Simulation summary

Compound	Space group	Functional	Result
LaNiIrGe2	P4/nmm	r2SCAN meta-GGA	absorption of a small sphere in water (400 to 700 nm) 15 μm²/μm³; absorption of a small sphere in water (700 to 1350 nm) 6.7 μm²/μm³
Mn₅Sr₅O₁₃	P4/m	r²SCAN+U	largest spin moment within a sphere 3.20 μB
Al₂Pt₆Ni	Fmmm	r2SCAN meta-GGA	states at the Fermi level 0.55 per eV per atom
ordered CeBr₂.₅Cl₀.₅	Pm	r²SCAN+U shifted to the HSE06 gap	refractive index at 589 nm (at 26° from c) 1.90; refractive index at 589 nm (at 55° from a) 1.92; refractive index at 589 nm (along b) 1.96
Zn₂CuY₂	C2/m	r2SCAN meta-GGA	states at the Fermi level 0.71 per eV per atom
YScAg2	Fm-3m	r2SCAN meta-GGA	reflectance (450 nm) 25 %; reflectance (550 nm) 47 %; reflectance (633 nm) 54 %; reflectance (650 nm) 57 %
Ti4PdN2	Cmcm	r2SCAN meta-GGA	permittivity at 633 nm (ε1) -1.9; permittivity at 633 nm (ε2) 19
BaTaBF₁₀	P2/c	r2SCAN meta-GGA	electron density of states mass 30 m_e; effective density of conduction states at 300 K 4.1e+21 per cm³; distance to the next conduction band 0.00 eV; hole density of states mass 36 m_e; effective density of valence states at 300 K 5.4e+21 per cm³; distance to the next valence band 0.00 eV